Computed values

1. CdIn2F4 (space group I4/mmm): r2SCAN+rVV10 layer thickness between outermost nuclei 5.60 Å, layer strain when freed -0.6 %, layer spacing in the crystal 7.68 Å, shortest contact between layers 3.47 Å
2. TiTeSe (space group No. 10): r2SCAN+rVV10 layer thickness between outermost nuclei 3.60 Å, layer spacing in the crystal 6.50 Å, shortest contact between layers 3.78 Å
3. AgP15 (space group P-1): r2SCAN+rVV10 layer thickness between outermost nuclei 9.28 Å, layer spacing in the crystal 10.75 Å, shortest contact between layers 3.28 Å
4. YH2Br (space group R-3m): r2SCAN+rVV10 layer thickness between outermost nuclei 7.08 Å, layer strain when freed 0.0 %, layer spacing in the crystal 10.28 Å, shortest contact between layers 3.86 Å
5. GaSiAsS (space group No. 156): r2SCAN+rVV10 layer thickness between outermost nuclei 4.51 Å, layer strain when freed -0.2 %, layer spacing in the crystal 7.80 Å, shortest contact between layers 3.91 Å
6. Li2Te2O5 (space group P21/c): r2SCAN+rVV10 layer thickness between outermost nuclei 6.53 Å, layer spacing in the crystal 8.61 Å, shortest contact between layers 2.92 Å
7. AsP (space group No. 12): r2SCAN+rVV10 layer thickness between outermost nuclei 1.44 Å, layer strain when freed -0.4 %, layer spacing in the crystal 4.63 Å, shortest contact between layers 3.76 Å
8. CuC4N2H4Cl2 (space group No. 12): r2SCAN+rVV10 layer thickness between outermost nuclei 4.03 Å, layer spacing in the crystal 5.88 Å, shortest contact between layers 2.26 Å
9. BaCoGe (space group No. 129): r2SCAN+rVV10 layer thickness between outermost nuclei 5.43 Å, layer spacing in the crystal 9.85 Å, shortest contact between layers 5.10 Å
10. InSiS3 (space group No. 12): r2SCAN+rVV10 layer thickness between outermost nuclei 8.55 Å, layer spacing in the crystal 10.34 Å, shortest contact between layers 3.60 Å
11. SiSe (space group Imma): r2SCAN+rVV10 layer thickness between outermost nuclei 4.27 Å, layer spacing in the crystal 7.57 Å, shortest contact between layers 3.74 Å
12. W2N3 (ditungsten trinitride) (space group No. 194): r2SCAN+rVV10 layer thickness between outermost nuclei 5.14 Å, layer strain when freed 0.0 %, layer spacing in the crystal 7.70 Å, shortest contact between layers 3.06 Å
13. SnGeTe3 (space group No. 162): r2SCAN+rVV10 layer thickness between outermost nuclei 3.99 Å, layer strain when freed -0.4 %, layer spacing in the crystal 7.17 Å, shortest contact between layers 3.88 Å
14. GaSe2 (space group P-1): r2SCAN+rVV10 layer thickness between outermost nuclei 3.20 Å, layer spacing in the crystal 5.73 Å, shortest contact between layers 3.43 Å
15. C18H10FeN6Ni (space group No. 58): r2SCAN+rVV10 layer thickness between outermost nuclei 13.69 Å, layer spacing in the crystal 8.49 Å, shortest contact between layers 2.85 Å
16. Y2O2IBr (space group No. 99): r2SCAN+rVV10 layer thickness between outermost nuclei 5.77 Å, layer strain when freed -0.2 %, layer spacing in the crystal 8.73 Å, shortest contact between layers 4.06 Å